Simulation summary

* tetragonal Hf3Co4Ru2Sn3 [I4/mmm, #139]: r2SCAN density 11.81 g/cm³, signed distance to the hull of all other phases (positive above) 21 meV per atom, crystal binding energy relative to isolated atoms 5.50 eV per atom, DOS at EF 0.24 per eV per atom
* triclinic SbI2F [P-1, #2]: r²SCAN+rVV10 density 4.74 g/cm³, signed distance to the hull of all other phases (positive above) 92 meV per atom, crystal binding energy relative to isolated atoms 2.64 eV per atom
* orthorhombic TaSn [Pmm2, #25]: r2SCAN density 11.54 g/cm³, signed distance to the hull of all other phases (positive above) 108 meV per atom, crystal binding energy relative to isolated atoms 5.56 eV per atom, DOS at EF 0.80 per eV per atom
* WBi [Pnma]: r²SCAN+rVV10 density 14.74 g/cm³, signed distance to the hull of all other phases (positive above) 878 meV per atom, crystal binding energy relative to isolated atoms 4.59 eV per atom, DOS at EF 0.84 per eV per atom
* tetragonal Sc2Ir5GaB2 [P4/mbm, #127]: r2SCAN density 14.24 g/cm³, signed distance to the hull of all other phases (positive above) -88 meV per atom, crystal binding energy relative to isolated atoms 6.80 eV per atom, DOS at EF 0.11 per eV per atom
* triclinic Mg2MnAl2V3O2(PO4)4(OH)F [P1, #1]: r²SCAN+U density 3.18 g/cm³, signed distance to the hull of all other phases (positive above) 160 meV per atom
* monoclinic Ti3WO8 [C2/m, #12]: r²SCAN+rVV10 density 5.99 g/cm³, signed distance to the hull of all other phases (positive above) 21 meV per atom, crystal binding energy relative to isolated atoms 6.86 eV per atom, DOS at EF 0.35 per eV per atom
* monoclinic KBaLaTi2ReO9 [Cm, #8]: r²SCAN+U density 6.44 g/cm³, signed distance to the hull of all other phases (positive above) 84 meV per atom
* monoclinic NiZrSe5 [P2_1/m, #11]: r²SCAN+rVV10 density 5.76 g/cm³, signed distance to the hull of all other phases (positive above) 45 meV per atom, crystal binding energy relative to isolated atoms 4.30 eV per atom
* monoclinic ZnAl3O5 [C2/c, #15]: r2SCAN density 4.54 g/cm³, signed distance to the hull of all other phases (positive above) 68 meV per atom, crystal binding energy relative to isolated atoms 5.84 eV per atom
* monoclinic MgSiTeO5 [C2/c, #15]: r²SCAN+rVV10 density 4.19 g/cm³, crystal binding energy relative to isolated atoms 5.29 eV per atom
* hexagonal tungsten dinitride (WN2) [P6_3/mmc, #194]: r2SCAN density 12.33 g/cm³, signed distance to the hull of all other phases (positive above) 107 meV per atom, crystal binding energy relative to isolated atoms 6.21 eV per atom; vs observed: WN2 (phase not stated): density 7.7 g/cm³ (298 K)
* monoclinic In6B [C2/m, #12]: r2SCAN density 6.95 g/cm³, crystal binding energy relative to isolated atoms 2.86 eV per atom, DOS at EF 0.36 per eV per atom
* monoclinic MnZr3N5 [P2/m, #10]: r2SCAN density 5.47 g/cm³, crystal binding energy relative to isolated atoms 6.42 eV per atom
* triclinic Y3NiHfN5 [P-1, #2]: r2SCAN density 7.53 g/cm³, signed distance to the hull of all other phases (positive above) -4 meV per atom, crystal binding energy relative to isolated atoms 6.36 eV per atom
* CuMnVSe4 [I222]: r²SCAN+rVV10 density 4.72 g/cm³, signed distance to the hull of all other phases (positive above) 102 meV per atom, crystal binding energy relative to isolated atoms 3.97 eV per atom
* orthorhombic FeScGeSe5 [Pmn2_1, #31]: r²SCAN+rVV10 density 4.84 g/cm³, signed distance to the hull of all other phases (positive above) 63 meV per atom, crystal binding energy relative to isolated atoms 4.12 eV per atom
* rhombohedral ordered CdTe0.5Se0.5 [R3m, #160]: r²SCAN+rVV10 density 5.70 g/cm³, signed distance to the hull of all other phases (positive above) 19 meV per atom, crystal binding energy relative to isolated atoms 2.57 eV per atom
* HgPt2Se3 [P-3m1]: r2SCAN density 10.64 g/cm³, signed distance to the hull of all other phases (positive above) -47 meV per atom, crystal binding energy relative to isolated atoms 3.67 eV per atom, DOS at EF 0.12 per eV per atom; vs observed: density 10.9 g/cm³ (jacutingaite, synthetic)
* cubic Mn2Al3 [P4_132, #213]: r2SCAN density 4.54 g/cm³, signed distance to the hull of all other phases (positive above) 92 meV per atom, crystal binding energy relative to isolated atoms 3.65 eV per atom, DOS at EF 0.42 per eV per atom
* Ga2CrO5 [P2/m]: r²SCAN+U density 5.32 g/cm³, signed distance to the hull of all other phases (positive above) 26 meV per atom, DOS at EF 0.06 per eV per atom
* monoclinic MgSn2Sb2 [C2, #5]: r²SCAN+rVV10 density 4.88 g/cm³, signed distance to the hull of all other phases (positive above) 23 meV per atom, crystal binding energy relative to isolated atoms 3.02 eV per atom
* wurtzite HgS [P63mc]: r²SCAN+rVV10 density 7.54 g/cm³, crystal binding energy relative to isolated atoms 2.11 eV per atom, DOS at EF 0.003 per eV per atom; vs observed: HgS (F-43m): cohesive energy 95 kcal/mol (four-coordinate structure); HgS (phase not stated): density 8.1 g/cm³
* rhombohedral Ca3Fe2(SeO3)6 [R-3c, #167]: r²SCAN+U density 4.00 g/cm³, signed distance to the hull of all other phases (positive above) -16 meV per atom
* Na2CoAlO4 [Imma]: r2SCAN density 4.45 g/cm³, signed distance to the hull of all other phases (positive above) 78 meV per atom, crystal binding energy relative to isolated atoms 4.85 eV per atom
* rhombohedral Na2Co(CO3)2 [R-3, #148]: r²SCAN+U density 3.26 g/cm³, signed distance to the hull of all other phases (positive above) 3 meV per atom
* tetragonal Ta3Ir3Bi2 [P4/nmm, #129]: r²SCAN+rVV10 density 16.32 g/cm³, signed distance to the hull of all other phases (positive above) 66 meV per atom, crystal binding energy relative to isolated atoms 7.03 eV per atom, DOS at EF 0.65 per eV per atom
* orthorhombic Ga2ReN3 [Pmc2_1, #26]: r2SCAN density 9.01 g/cm³, signed distance to the hull of all other phases (positive above) 30 meV per atom, crystal binding energy relative to isolated atoms 5.03 eV per atom, DOS at EF 0.03 per eV per atom
* HfTa2N4H2 [R-3m]: PBEsol density 11.48 g/cm³, signed distance to the hull of all other phases (positive above) 23 meV per atom
* ScTi2Mn [F-43m], no spin: r2SCAN density 5.02 g/cm³, crystal binding energy relative to isolated atoms 3.81 eV per atom, DOS at EF 1.895 per eV per atom
* SrCaMoTe4 [Pbam]: r2SCAN density 5.35 g/cm³, signed distance to the hull of all other phases (positive above) 252 meV per atom, crystal binding energy relative to isolated atoms 3.67 eV per atom, DOS at EF 0.56 per eV per atom
* orthorhombic Sr2ZnO2(SeO4) [Pnma, #62]: r2SCAN density 4.03 g/cm³, signed distance to the hull of all other phases (positive above) 194 meV per atom, crystal binding energy relative to isolated atoms 4.31 eV per atom